First-principles data

ordered Sn₀.₄Si₀.₆C (space group R3m) by PBEsol => unit-cell parameter a 3.272 Å, unit-cell edge length c 40.45 Å, calculated density 5.070 g cm⁻³, mean nearest-neighbor separation 1.948 Å
B2 CsBr, under 1 GPa pressure by PBE+D3(BJ) => volume 37.5 Å^3/atom